{"formula": "bare Cu(100) surface", "case": "ordered monolayer of the phosphonic acid C8H19O3P (R-PO(OH)2 → RPO3* + H2, R = octyl), Γ = 3.94 molecules nm⁻², 1/cell", "xc": "optB88-vdW on rev-vdW-DF2 geometries", "remark": "not checked against measurements; noisy by about 0.05 eV", "bare-surface work function Φ_0 [eV]": 4.82}